With transition-state theory on optB88-vdW//r2SCAN+rVV10, we obtain for bis(acetylacetonato)dioxomolybdenum adsorbed on a full inhibitor layer of acetylacetone (enol) (bound by Hacac → C5H7O2* + ½ H2; 2.7 per nm²), less one molecule per cell, on clean (110) surface of tungsten (1.48 nm² of surface per supercell) (remark: not checked against measurements; with estimated vibrations) an Arrhenius activation energy for molecular desorption (250 °C) of 4.40 eV, a log10 of the rate constant for non-dissociative desorption in s⁻¹ at 150 °C of -29.6, a log10 of the rate constant for non-dissociative desorption in s⁻¹ at 250 °C of -19.5 and a log10 of the rate constant for non-dissociative desorption in s⁻¹ at 350 °C of -12.8.